Formula & Space group & Case & Method & Remark & Result \\
\hline
Cs2HgF6 & Fm-3m & (110) surface, 9.6 Å film & r2SCAN+SOC & - & work function 7.40 eV \\
Mo$_{2}$Si$_{3}$C$_{5}$ & No. 44 & (010) facet, 7.6 Å film & PBEsol+DMFT & - & largest local d moment surviving at long times in the paramagnet 0.139 Bohr magnetons; largest equal-time local magnetic moment of any d shell 1.717 Bohr magnetons; quasiparticle mass enhancement 1.090 \\
TiSi2 & P3212 & Ta substituting for Ti, 1 in 9 & SevenNet-l3i5 (machine-learned potential) & - & substitution energy E$_{sub}$ 0.30 eV \\
TiCuGeSi & No. 129 & neutral Si on the Cu site (SiCu), 32-atom cell & r2SCAN+SOC & - & electronic density of states near the Fermi level (within about 0.4 eV) 0.289 states/eV per atom \\
W2S3Te & P2/m & - & MACE-MPA-0+D3(BJ) (machine-learned potential) & - & G$_{H}$ 32.55 GPa; Young's modulus (Voigt–Reuss–Hill average) 84.38 GPa; highest phonon frequency at q = 0 for the cell used in the calculation 421.1 cm^-1; isotropic Poisson ratio (VRH) 0.296 \\
WRhNi$_{6}$ & No. 139 & (100) facet, 3.6 Å film & r²SCAN & - & electronic density of states near the Fermi level (within about 0.2 eV) 1.153 states/eV per atom; spin polarization around the Fermi energy -38.05 %; largest local magnetic moment (spin contribution) 0.718 Bohr magnetons \\
ordered HfS$_{1.25}$Se$_{0.75}$ & No. 156 & substitutional Nb on the Hf site (NbHf) (site 2 of 4), 1 in 12 & HSE06+D3(BJ) & doubtful: the k-mesh, or the interpolation on it, may be too coarse & calculated largest spacing between adjacent energy levels near the Fermi level 0.394 eV; total magnetic moment per cell 0.500 Bohr magnetons; largest local magnetic moment (spin contribution) 0.362 Bohr magnetons \\
LiZrRhSn & F-43m & - & N12 & doubtful & hole eff. mass (directional harmonic avg.) 0.977 m₀ \\